DFT results

Within LAK on r²SCAN geometries, an O atom (bonded to 1 In, 1 Ga and 1 Zn; 3.42 Å from the defect) at interstitial H (charge -1; as a hydroxyl; nearest metals Ga at 2.3 Å, Zn at 2.5 Å, Zn at 2.6 Å, In at 3.0 Å and Zn at 3.1 Å) in a-InGaZnO$_{4}$ (cooling rate 3 K/ps) (remark: such values missed their lab check; a learned potential made the glass; it may ionize in a larger cell; metals trap two of the electrons, and in HSE06 such forms are almost never as stable as charge +1) is found to have a ¹⁷O C_Q of 4.21 MHz.